Simulation summary

Crystal, Symmetry, Method, Result
Sc3Zn4Ga4, Immm, DFT-r2SCAN, DOS(E_F) 0.45 per eV per atom
Ga4La2Pt3Rh, P-4m2, DFT-r2SCAN, "plasma frequency ω_p 4.01 eV; rms Fermi velocity ⟨v_F²⟩^(1/2) 4.43 ×10⁵ m/s; bulk resistivity × electron mean free path 14.5 ×10⁻¹⁶ Ω m²; ħω_p,min 2.72 eV; ω_p,max 4.52 eV; resistivity × MFP along the best axis 11.5 ×10⁻¹⁶ Ω m²"
Bi2InPd5, I4/mmm, DFT-r2SCAN, mean Bader charge on palladium atoms -0.32 e; mean Bader charge on indium atoms 0.75 e; mean Bader charge on bismuth atoms 0.42 e
Ga2LaPd4Y2, C2/m, DFT-r2SCAN, unscreened plasma energy of the conduction electrons 3.69 eV; minimum Drude plasma frequency over polarization directions 2.91 eV; lowest plasmon energy 12.29 eV; localised surface plasmon Q factor (−ε_1/ε_2) for 633 nm light 0.53; solar energy absorption of an opaque layer 39 %; daylight transmittance of a 10 nm film 40 %